First-principles data

crystal  space group  system  theory  remark  result  measured
orthorhombic TaScBa2O6  Amm2  N(O) defect (next to 2 Ta), 1 in 18  DFT-PBE  doubtful: the moment doesn't fit the electron count, so bands are partly filled on this k-mesh  net spin magnetic moment per cell 0.555 Bohr magnetons; largest on-site spin moment 0.197 Bohr magnetons  -
cubic Fe  Fm-3m  -  PET-OMat-S (machine-learned potential)  -  B0 109 GPa  Fe (phase not stated): bulk modulus = 170.7 GPa (140 K)